DFT results

vacancy-compensated Zr-doped rocksalt Zn0.67Mg0.33O (Zr on 4.17% and vacancies on 4.17% of all cation sites) (fully relaxed Zn28Mg16Zr2O48 supercell, one special quasi-random structure) was studied in DFT-PBEsol (remark: the same calculation in r2SCAN+rVV10 missed its lab check), where its energy relative to the wurtzite-type (B4) structure equals 15.3 meV per formula unit. B3 (zinc blende) AlN containing 12.5 at.% substitutional Ca (cation-site basis) and 4.17% compensating V_N (N-site basis) (fully relaxed Al42Ca6N46 supercell, one special quasi-random structure) was studied in DFT-PBEsol (remark: not checked against measurements), where its energy relative to the wurtzite-type (B4) structure equals 104.3 meV per formula unit. Within HSE06 on r2SCAN+rVV10 geometries, (Li, B) co-doped layered hexagonal ZnO with 4.17% Li and 4.17% B on the cation sites, layers held flat (fully relaxed Zn44Li2B2O48 supercell, one special quasi-random structure) (remark: not checked against measurements) is found to have an energy relative to the wurtzite-type (B4) structure of 135.3 meV per formula unit. Within DFT-PBEsol, (Li, Y) co-doped layered hexagonal ZnO with 8.33% Li and 8.33% Y on the cation sites, layers held flat (fully relaxed Zn40Li4Y4O48 supercell, one special quasi-random structure) (remark: not checked against measurements) is found to have an energy relative to the wurtzite-type (B4) structure of 72.1 meV per formula unit.